{"formula": "alpha-quartz germania", "case": "point defect Nb_{Ge}, atoms exchanged with reservoirs of the pure elements", "xc": "HSE06", "remark": "a hybrid suits this metal reservoir poorly; not checked against measurements", "defect formation enthalpy with the Fermi energy at midgap [eV]": -3.64, "thermodynamically stable charge state at E_F = E_VBM + E_g/2 [e]": 1, "E_form at the VBM (q = +1) [eV]": -6.43, "E_form at the VBM (q = -1) [eV]": 3.67}
{"formula": "Ga7AlAs8", "sg": "F-43m", "case": "Mo on Ga's site, an ordered alloy, on the 4a site with 4 As neighbours at a mean 2.46 Å, with the pure elements as reservoirs", "xc": "rev-vdW-DF2 with HSE06 band edges", "remark": "not checked against measurements", "defect formation enthalpy with the Fermi energy at midgap [eV]": 2.84, "thermodynamically stable charge state at E_F = E_VBM + E_g/2 [e]": 1}
{"formula": "MgZn3Se4", "sg": "P-43m, No. 215", "case": "point defect Gd_{Mg}, ordered compound, μ_i set to the pure elements", "xc": "rev-vdW-DF2 with HSE06 band edges", "remark": "the guest's 4f shell is frozen; not checked against measurements", "defect formation enthalpy with the Fermi energy at midgap [eV]": -0.47, "thermodynamically stable charge state at E_F = E_VBM + E_g/2 [e]": 1}
{"formula": "Al4Sb3As", "sg": "P-43m, No. 215", "case": "point defect P_{i}, ordered compound, μ_i set to the pure elements", "xc": "rev-vdW-DF2 with HSE06 band edges", "remark": "a lower state may be missing; not checked against measurements", "defect formation enthalpy with the Fermi energy at midgap [eV]": 2.04, "thermodynamically stable charge state at E_F = E_VBM + E_g/2 [e]": -1}
{"formula": "InAl3P4", "sg": "P-43m, No. 215", "case": "point defect Zn_{In}, ordered compound, μ_i set to the pure elements", "xc": "rev-vdW-DF2 with HSE06 band edges", "remark": "not checked against measurements", "defect formation enthalpy with the Fermi energy at midgap [eV]": 0.03, "thermodynamically stable charge state at E_F = E_VBM + E_g/2 [e]": -1}
{"formula": "Ga3AlP4", "sg": "P-43m, No. 215", "case": "point defect F_{P}, ordered compound, μ_i set to the pure elements", "xc": "rev-vdW-DF2 with HSE06 band edges", "remark": "not checked against measurements", "defect formation enthalpy with the Fermi energy at midgap [eV]": -1.30, "thermodynamically stable charge state at E_F = E_VBM + E_g/2 [e]": 0.00}
{"formula": "GaAl3P4", "sg": "P-43m, No. 215", "case": "point defect Ir_{Al}, ordered compound, μ_i set to the pure elements", "xc": "rev-vdW-DF2 with HSE06 band edges", "remark": "not checked against measurements", "defect formation enthalpy with the Fermi energy at midgap [eV]": 2.61, "thermodynamically stable charge state at E_F = E_VBM + E_g/2 [e]": 0.00}
{"formula": "rhombohedral BaTiO3", "sg": "R3m", "case": "interstitial Al, with the pure elements as reservoirs", "xc": "HSE06", "remark": "a lower state may be missing; not checked against measurements", "defect formation enthalpy with the Fermi energy at midgap [eV]": -1.01}
{"formula": "zinc-blende aluminum antimonide", "case": "vanadium incorporated on the Al sublattice, atoms exchanged with reservoirs of the pure elements", "xc": "rev-vdW-DF2 with HSE06 band edges", "remark": "not checked against measurements", "defect formation enthalpy with the Fermi energy at midgap [eV]": 1.82, "thermodynamically stable charge state at E_F = E_VBM + E_g/2 [e]": 0.00}
{"formula": "InAlP2", "sg": "P-4m2", "case": "Se on P's site, with the pure elements as reservoirs", "xc": "rev-vdW-DF2 with HSE06 band edges", "remark": "not checked against measurements", "defect formation enthalpy with the Fermi energy at midgap [eV]": -0.16, "thermodynamically stable charge state at E_F = E_VBM + E_g/2 [e]": 1}
{"formula": "MgZnSe2", "sg": "P-4m2, No. 115", "case": "point defect Mo_{Zn}, ordered compound, μ_i set to the pure elements", "xc": "HSE06", "remark": "a hybrid suits this metal reservoir poorly; not checked against measurements", "defect formation enthalpy with the Fermi energy at midgap [eV]": 2.94, "thermodynamically stable charge state at E_F = E_VBM + E_g/2 [e]": 1, "E_form at the VBM (q = +2) [eV]": 0.57, "E_form at the VBM (q = +1) [eV]": 1.47, "E_form at the VBM (q = 0) [eV]": 3.11, "E_form at the VBM (q = -1) [eV]": 5.81}
{"formula": "rhombohedral bismuth(III) telluride", "case": "point defect Cr_{i}, atoms exchanged with reservoirs of the pure elements", "xc": "HSE06", "remark": "a lower state may be missing; a hybrid suits this metal reservoir poorly; not checked against measurements", "defect formation enthalpy with the Fermi energy at midgap [eV]": -0.11}
{"formula": "luzonite Ga3AlAs4", "sg": "P-43m, No. 215", "case": "point defect W_{Al}, ordered compound, μ_i set to the pure elements", "xc": "r2SCAN with HSE06 band edges", "remark": "not checked against measurements", "defect formation enthalpy with the Fermi energy at midgap [eV]": 3.72, "thermodynamically stable charge state at E_F = E_VBM + E_g/2 [e]": 1}
{"formula": "rhombohedral yttrium oxyfluoride", "case": "point defect Fe_{Y}, atoms exchanged with reservoirs of the pure elements", "xc": "HSE06", "remark": "a hybrid suits this metal reservoir poorly; not checked against measurements", "defect formation enthalpy with the Fermi energy at midgap [eV]": 6.07, "thermodynamically stable charge state at E_F = E_VBM + E_g/2 [e]": 0.00, "E_form at the VBM (q = +3) [eV]": 4.54, "E_form at the VBM (q = +2) [eV]": 4.67, "E_form at the VBM (q = +1) [eV]": 5.33, "E_form at the VBM (q = 0) [eV]": 6.07}
{"formula": "rock-salt lead(II) selenide", "sg": "Fm-3m, No. 225", "case": "point defect Al_{Pb}, atoms exchanged with reservoirs of the pure elements", "xc": "HSE06", "remark": "not checked against measurements", "defect formation enthalpy with the Fermi energy at midgap [eV]": -0.27, "thermodynamically stable charge state at E_F = E_VBM + E_g/2 [e]": 1, "E_form at the VBM (q = +1) [eV]": -0.63}
{"formula": "HfZrO4", "sg": "Cmmm", "case": "Ca on Hf's site, with the pure elements as reservoirs", "xc": "rev-vdW-DF2 with HSE06 band edges", "remark": "not checked against measurements", "defect formation enthalpy with the Fermi energy at midgap [eV]": 2.92, "thermodynamically stable charge state at E_F = E_VBM + E_g/2 [e]": -2}